Computed values

formula	system	functional	remark	shortest adsorbate–surface O–W distance [angstrom]	largest Δr(O–O) upon adsorption [angstrom]
O2 over W(110) half covered by a (2×1) O adlayer in threefold hollows	adsorbed as the whole molecule, 0.88 per square nanometre	r2SCAN+rVV10	a lower site may have been missed; at best metastable, as a reacted form is lower in r2SCAN+rVV10	1.99	0.286